Simulation summary

We ran DFT (r2SCAN) on intermetallic InAl₃ (Cmmm) and found that its λe-ph is 0.703 and its electron mean free path (EMFP) at 300 K is 11.68 nm. We ran DFT (r2SCAN) on intermetallic NbMo₃ (P4₂/mmc) (remark: doubtful) and found that its λe-ph is 0.577. When intermetallic MgLaCuGa (F4̄3m) is calculated with DFT (r2SCAN), the λe-ph is 0.632 and the electron mean free path (EMFP) at 300 K is 5.329 nm. When TaWMo2N4 (Pmm2) is calculated with DFT (r2SCAN), the λe-ph is 1.095 and the electron mean free path (EMFP) at 300 K is 2.716 nm. We ran DFT (r2SCAN) on B19 NbPt and found that its λe-ph is 0.511 and its electron mean free path (EMFP) at 300 K is 5.636 nm. When the titanium arsenide TiAs (P6₃/mmc) (+4.5% uniaxial strain along [11-20]) is calculated with DFT (r2SCAN), the λe-ph is 0.222 and the electron mean free path (EMFP) at 300 K is 5.633 nm. When intermetallic IrNi₃ (Pm3̄m) is calculated with DFT-PBEsol, the λe-ph is 0.281 and the electron mean free path (EMFP) at 300 K is 6.096 nm. When Ti2Ru (Cmcm) is calculated with DFT (r2SCAN), the λe-ph is 0.460 and the electron mean free path (EMFP) at 300 K is 6.506 nm. We ran DFT-PBEsol on C15 ZrCo2 (Fd-3m) and found that its λe-ph is 0.515 and its electron mean free path (EMFP) at 300 K is 2.227 nm. We ran DFT (r2SCAN) on SrCaCd2 (Amm2) and found that its λe-ph is 0.450 and its electron mean free path (EMFP) at 300 K is 5.624 nm. We ran DFT (r2SCAN) on intermetallic ScMo₅ (Cmmm) and found that its λe-ph is 0.285 and its electron mean free path (EMFP) at 300 K is 12.13 nm. When Cu3Si (Pm-3m) is calculated with DFT-PBEsol, the λe-ph is 0.270 and the electron mean free path (EMFP) at 300 K is 15.27 nm. We ran DFT-PBEsol on hcp Ti (+1% biaxial strain in the (10-10) plane) and found that its λe-ph is 0.614 and its electron mean free path (EMFP) at 300 K is 2.578 nm. In the lab, unstrained Ti (P63/mmc) shows an electron–phonon coupling constant of 0.38 (by McMillan's formula, from Tc and Debye temperature, mu* = 0.13). When VW3CN3 (Amm2) is calculated with DFT (r2SCAN), the λe-ph is 0.526 and the electron mean free path (EMFP) at 300 K is 5.646 nm. When intermetallic TiZr₂Pt (Ama2) (on the lattice of TiNb2Pt) is calculated with DFT (r2SCAN), the λe-ph is 0.635 and the electron mean free path (EMFP) at 300 K is 2.486 nm. When the vanadium germanide VGe (P2₁3) (on the lattice of TaGe) is calculated with DFT (r2SCAN), the λe-ph is 0.563 and the electron mean free path (EMFP) at 300 K is 2.573 nm. When ScHfTi2N4 (P2/m) is calculated with DFT (r2SCAN), the λe-ph is 0.604 and the electron mean free path (EMFP) at 300 K is 4.390 nm. We ran DFT (r2SCAN) on CSiW₂ (Imm2) and found that its λe-ph is 0.327 and its electron mean free path (EMFP) at 300 K is 8.344 nm. We ran DFT (r2SCAN) on intermetallic CoCuIn₃ (P3m1) (+3% biaxial strain in the (11-20) plane, other dimensions held) and found that its λe-ph is 0.183 and its electron mean free path (EMFP) at 300 K is 13.87 nm. We ran DFT (r2SCAN) on intermetallic NbW₂ (Cmme) and found that its λe-ph is 0.276 and its electron mean free path (EMFP) at 300 K is 14.47 nm. We ran DFT (r2SCAN) on intermetallic IrAg₃ (Cmmm) (on the lattice of IrRh3) and found that its λe-ph is 0.248 and its electron mean free path (EMFP) at 300 K is 16.43 nm. When the yttrium zirconium carbide YZrC₂ (P4/mmm) is calculated with DFT (r2SCAN) (remark: doubtful), the λe-ph is 0.874. When intermetallic Y₂AuPd (Fm3̄m) is calculated with DFT (r2SCAN), the λe-ph is 0.624 and the electron mean free path (EMFP) at 300 K is 4.522 nm. When NbTi3C4 (Cmmm) is calculated with DFT-PBEsol, the λe-ph is 0.399 and the electron mean free path (EMFP) at 300 K is 8.564 nm. When intermetallic AgAl₃ (P2/c) is calculated with DFT-PBEsol, the λe-ph is 0.459 and the electron mean free path (EMFP) at 300 K is 12.28 nm. We ran DFT (r2SCAN) on intermetallic Zn₂Y (Fd3̄m) and found that its λe-ph is 0.503 and its electron mean free path (EMFP) at 300 K is 4.587 nm. We ran DFT-PBEsol on intermetallic Mg₂NbPd₃ (P4/mmm) (remark: doubtful) and found that its λe-ph is 0.366. When intermetallic Ti₄Mo (C2/m) is calculated with DFT (r2SCAN) (remark: doubtful), the λe-ph is 0.964 and the electron mean free path (EMFP) at 300 K is 1.379 nm. We ran DFT (r2SCAN) on the hafnium tungsten silicide HfWSi (Fmmm) and found that its λe-ph is 0.585 and its electron mean free path (EMFP) at 300 K is 3.388 nm. We ran DFT (r2SCAN) on CuSe2 (Pnnm) and found that its λe-ph is 0.458 and its electron mean free path (EMFP) at 300 K is 5.509 nm. When intermetallic Ta₃NbW₄ (Cmmm) is calculated with DFT (r2SCAN), the λe-ph is 0.479 and the electron mean free path (EMFP) at 300 K is 10.57 nm. When SrMg (Pm-3m) is calculated with DFT (r2SCAN), the λe-ph is 0.317 and the electron mean free path (EMFP) at 300 K is 8.440 nm.